DFT results

According to DFT-r2SCAN, PtCuLa2O6 (C2/m, No. 12) has a me* (DOS) of 11 m_0, a Nc at 300 K of 9.4e+20 cm^-3, a gap to the next-higher conduction band in the same spin channel of 1.32 eV, a hole effective mass of 4.8 m_0, an effective hole mass for density of states calculations of 8.0 m_0 and a valence band effective density of states Nv at 300 K of 5.7e+20 cm^-3.

According to DFT-r2SCAN, AuRhTeO6 (P-31c) has a me* (DOS) of 5.0 m_0, a Nc at 300 K of 2.8e+20 cm^-3, a gap to the next-higher conduction band in the same spin channel of 0.04 eV, a hole effective mass of 1.4 m_0, an effective hole mass for density of states calculations of 3.7 m_0 and a valence band effective density of states Nv at 300 K of 1.8e+20 cm^-3.

According to DFT-r2SCAN, Na3SbO3 (I-43m, No. 217) has a me* (DOS) of 13 m_0, a Nc at 300 K of 1.2e+21 cm^-3, an energy difference between the first and second conduction bands of 0.00 eV, a hole effective mass of 6.6 m_0, an effective hole mass for density of states calculations of 19 m_0 and a valence band effective density of states Nv at 300 K of 2e+21 cm^-3.

At the r2SCAN+U level, MnNa2GeO4 (Pc, No. 7) shows a me* (DOS) of 0.41 m_0, a Nc at 300 K of 6.6e+18 cm^-3, a gap to the next-higher conduction band in the same spin channel of 2.63 eV, a hole effective mass of 27 m_0, an effective hole mass for density of states calculations of 18 m_0 and a valence band effective density of states Nv at 300 K of 1.9e+21 cm^-3.

According to DFT-r2SCAN, OsY3O7 (C222_1, No. 20) has a me* (DOS) of 2.8 m_0, a Nc at 300 K of 1.2e+20 cm^-3, a gap to the next-higher conduction band in the same spin channel of 0.44 eV, a hole effective mass of 3.6 m_0, an effective hole mass for density of states calculations of 10 m_0 and a valence band effective density of states Nv at 300 K of 8.3e+20 cm^-3.

According to r2SCAN+U, Sr2CrO3Cl (P4/nmm) has a me* (DOS) of 4.5 m_0, a Nc at 300 K of 2.4e+20 cm^-3, a gap to the next-higher conduction band in the same spin channel of 0.00 eV, a hole effective mass of 3.7 m_0, an effective hole mass for density of states calculations of 7.0 m_0 and a valence band effective density of states Nv at 300 K of 4.6e+20 cm^-3.

According to DFT-r2SCAN, ZrUBaO6 (P-31c, No. 163) has a me* (DOS) of 23 m_0, a Nc at 300 K of 2.7e+21 cm^-3, an energy difference between the first and second conduction bands of 0.00 eV, a hole effective mass of 2.9 m_0, an effective hole mass for density of states calculations of 4.5 m_0 and a valence band effective density of states Nv at 300 K of 2.4e+20 cm^-3.

At the DFT-r2SCAN level, Cr2AgK3O8 (P-3m1, No. 164) shows a me* (DOS) of 12 m_0, a Nc at 300 K of 1e+21 cm^-3, an energy difference between the first and second conduction bands of 0.04 eV, a hole effective mass of 18 m_0, an effective hole mass for density of states calculations of 20 m_0 and a valence band effective density of states Nv at 300 K of 2.3e+21 cm^-3.

According to r2SCAN+rVV10, C13H12N2O4S2 (P-1, No. 2) has a me* (DOS) of 10 m_0, a Nc at 300 K of 8.1e+20 cm^-3, an energy difference between the first and second conduction bands of 0.08 eV, a hole effective mass of 3.1 m_0, an effective hole mass for density of states calculations of 4.1 m_0 and a valence band effective density of states Nv at 300 K of 2.1e+20 cm^-3.

According to r2SCAN+rVV10, SnCdCs2Br6 (Fm-3m, No. 225) has a me* (DOS) of 0.65 m_0, a Nc at 300 K of 1.3e+19 cm^-3, an energy difference between the first and second conduction bands of 2.66 eV, a hole effective mass of 0.53 m_0, an effective hole mass for density of states calculations of 2.0 m_0 and a valence band effective density of states Nv at 300 K of 7.3e+19 cm^-3.

At the r2SCAN+rVV10 level, Pu2YK3Se6 (C2/m, No. 12) shows a me* (DOS) of 20 m_0, a Nc at 300 K of 2.2e+21 cm^-3, a gap to the next-higher conduction band in the same spin channel of 0.00 eV, an effective hole mass for density of states calculations of 18 m_0, a valence band effective density of states Nv at 300 K of 1.9e+21 cm^-3 and a splitting between the top valence band and the next same-spin band of 0.00 eV.

According to r2SCAN+rVV10, CuLaSrTe2Se (Cmcm, No. 63) has a me* (DOS) of 0.67 m_0, a Nc at 300 K of 1.4e+19 cm^-3, an energy difference between the first and second conduction bands of 0.33 eV, a hole effective mass of 0.92 m_0, an effective hole mass for density of states calculations of 1.0 m_0 and a valence band effective density of states Nv at 300 K of 2.5e+19 cm^-3.

At the r2SCAN+U level, Rb7DyFe6O34P8 (P-1, No. 2) shows a me* (DOS) of 15 m_0, a Nc at 300 K of 1.5e+21 cm^-3, a gap to the next-higher conduction band in the same spin channel of 0.00 eV, an energy distance to the bottom of the conduction band of opposite spin of 0.25 eV, an effective hole mass for density of states calculations of 10 m_0 and a valence band effective density of states Nv at 300 K of 8.2e+20 cm^-3.

According to DFT-r2SCAN, Tm2ErNa3S6 (C2/m, No. 12) has a me* (DOS) of 1.4 m_0, a Nc at 300 K of 4.1e+19 cm^-3, an energy difference between the first and second conduction bands of 0.52 eV, a hole effective mass of 0.92 m_0, an effective hole mass for density of states calculations of 1.9 m_0 and a valence band effective density of states Nv at 300 K of 6.3e+19 cm^-3.

According to DFT-r2SCAN, CuAgSbO4 (Imma, No. 74) has a me* (DOS) of 0.19 m_0, a Nc at 300 K of 2e+18 cm^-3, a gap to the next-higher conduction band in the same spin channel of 3.24 eV, an energy distance to the bottom of the conduction band of opposite spin of 0.10 eV, a hole effective mass of 4.8 m_0 and an effective hole mass for density of states calculations of 10 m_0.

According to DFT-r2SCAN, VCrMgS4 (Imma, No. 74) has a me* (DOS) of 0.89 m_0, a Nc at 300 K of 2.1e+19 cm^-3, a gap to the next-higher conduction band in the same spin channel of 0.43 eV, an energy distance to the bottom of the conduction band of opposite spin of 0.79 eV, a hole effective mass of 1.8 m_0 and an effective hole mass for density of states calculations of 3.0 m_0.